First-principles data

[r²SCAN on HSE06 geometries] α-quartz SiO2, Au_Si, charge -2, spin 1/2, about C1 symmetry, nucleus: O with 2 Si at 1.59 to 1.64 Å, 4.73 Å from the atom with the most spin: ¹⁷O NQCC = -5.08 MHz, local spin population from Voronoi analysis = 0.007 electrons